Computed values

tetragonal Al3MoRu2 (P4/mmm)
functional: SevenNet-0 (machine-learned potential)
elastic stiffness coefficient c44: 68.00 GPa
isotropic Poisson ratio (VRH): 0.383
v_L (polycrystal): 5.599 km s⁻¹
transverse acoustic velocity v_T in polycrystalline form: 2.435 km s⁻¹
Debye temperature from elastic constants: 338.1 K

tetragonal Pd3V2 (I4/mmm)
functional: MEAM (force field)
elastic stiffness coefficient c44: 102.8 GPa
isotropic Poisson ratio (VRH): 0.372
v_L (polycrystal): 5.518 km s⁻¹
transverse acoustic velocity v_T in polycrystalline form: 2.492 km s⁻¹
Debye temperature from elastic constants: 343.5 K

tetragonal AlNbTi2 (P4/mmm), keeping the Ti2MoAl lattice
functional: MACE-MPA-0 (machine-learned potential)
elastic stiffness coefficient c44: 82.59 GPa
isotropic Poisson ratio (VRH): 0.389
v_L (polycrystal): 6.005 km s⁻¹
transverse acoustic velocity v_T in polycrystalline form: 2.558 km s⁻¹
Debye temperature from elastic constants: 339.4 K

trigonal Ag2Cu3PdSn6 (P3m1)
functional: PET-OMat-S (machine-learned potential)
elastic stiffness coefficient c44: 28.78 GPa
isotropic Poisson ratio (VRH): 0.384
v_L (polycrystal): 3.332 km s⁻¹
transverse acoustic velocity v_T in polycrystalline form: 1.447 km s⁻¹
Debye temperature from elastic constants: 175.9 K

Co (R-3m)
functional: EAM (force field)
elastic stiffness coefficient c44: 60.62 GPa
isotropic Poisson ratio (VRH): 0.344
v_L (polycrystal): 5.555 km s⁻¹
transverse acoustic velocity v_T in polycrystalline form: 2.712 km s⁻¹
Debye temperature from elastic constants: 406.1 K
experimental value: Co (P63/mmc): Poisson's ratio = 0.3, longitudinal speed of sound = 5.732 km/s, transverse speed of sound = 3000 m/s; Co (phase not stated): Debye temperature = 385 K (100 to 300 K, calorimetric, chosen to fit specific heat at 100-300 K)

trigonal Mg2Pb4Se5Te (P-3m1), keeping the Pb4Cd2Se5Te lattice
functional: PET-OMat-S (machine-learned potential)
elastic stiffness coefficient c44: 29.14 GPa
isotropic Poisson ratio (VRH): 0.277
v_L (polycrystal): 3.247 km s⁻¹
transverse acoustic velocity v_T in polycrystalline form: 1.805 km s⁻¹
Debye temperature from elastic constants: 195.4 K

Mn8Sn (I4/mmm)
functional: PET-OMat-S (machine-learned potential)
elastic stiffness coefficient c44: 122.5 GPa
isotropic Poisson ratio (VRH): 0.326
v_L (polycrystal): 5.903 km s⁻¹
transverse acoustic velocity v_T in polycrystalline form: 3.002 km s⁻¹
Debye temperature from elastic constants: 438.8 K

rhombohedral Hg2MgSe4Zn (R3m)
functional: PBEsol
elastic stiffness coefficient c44: 13.71 GPa
isotropic Poisson ratio (VRH): 0.362
v_L (polycrystal): 3.412 km s⁻¹
transverse acoustic velocity v_T in polycrystalline form: 1.587 km s⁻¹
Debye temperature from elastic constants: 178.3 K

Eu2O2Te (P-3m1)
functional: MACE-MPA-0 (machine-learned potential)
elastic stiffness coefficient c44: 31.25 GPa
isotropic Poisson ratio (VRH): 0.371
v_L (polycrystal): 3.425 km s⁻¹
transverse acoustic velocity v_T in polycrystalline form: 1.549 km s⁻¹
Debye temperature from elastic constants: 186.9 K

Fe3Co4 (I4/mmm)
functional: MACE-MPA-0 (machine-learned potential)
elastic stiffness coefficient c44: 139.4 GPa
isotropic Poisson ratio (VRH): 0.296
v_L (polycrystal): 6.384 km s⁻¹
transverse acoustic velocity v_T in polycrystalline form: 3.437 km s⁻¹
Debye temperature from elastic constants: 504.9 K

rhombohedral Fe3Ni (R-3m)
functional: MACE-MPA-0 (machine-learned potential)
elastic stiffness coefficient c44: 66.53 GPa
isotropic Poisson ratio (VRH): 0.323
v_L (polycrystal): 5.964 km s⁻¹
transverse acoustic velocity v_T in polycrystalline form: 3.053 km s⁻¹
Debye temperature from elastic constants: 448.3 K

tetragonal AlTa2V3 (P4/mmm), keeping the V3W2Al lattice
functional: PET-OMat-S (machine-learned potential)
elastic stiffness coefficient c44: 61.00 GPa
isotropic Poisson ratio (VRH): 0.359
v_L (polycrystal): 5.307 km s⁻¹
transverse acoustic velocity v_T in polycrystalline form: 2.487 km s⁻¹
Debye temperature from elastic constants: 340.6 K

tetragonal AsBr2Pb4Sb (I-4m2)
functional: SOGGA
elastic stiffness coefficient c44: 5.88 GPa
isotropic Poisson ratio (VRH): 0.348
v_L (polycrystal): 2.615 km s⁻¹
transverse acoustic velocity v_T in polycrystalline form: 1.262 km s⁻¹
Debye temperature from elastic constants: 134.7 K

tetragonal Au2Cu2HfIn2Ti (I-4)
functional: MACE-MPA-0 (machine-learned potential)
elastic stiffness coefficient c44: 34.36 GPa
isotropic Poisson ratio (VRH): 0.389
v_L (polycrystal): 3.291 km s⁻¹
transverse acoustic velocity v_T in polycrystalline form: 1.403 km s⁻¹
Debye temperature from elastic constants: 180.2 K

BiInTeSe (R3m)
functional: SevenNet-0 (machine-learned potential)
remark: doubtful: it relaxed to a cell whose proportions differ from the given one's by over 8%
elastic stiffness coefficient c44: 15.51 GPa
isotropic Poisson ratio (VRH): 0.331
v_L (polycrystal): 2.511 km s⁻¹
transverse acoustic velocity v_T in polycrystalline form: 1.262 km s⁻¹
Debye temperature from elastic constants: 131.2 K

rhombohedral Ag3AlNi3 (R3m)
functional: EAM (force field)
elastic stiffness coefficient c44: 33.23 GPa
isotropic Poisson ratio (VRH): 0.355
v_L (polycrystal): 4.417 km s⁻¹
transverse acoustic velocity v_T in polycrystalline form: 2.093 km s⁻¹
Debye temperature from elastic constants: 285.6 K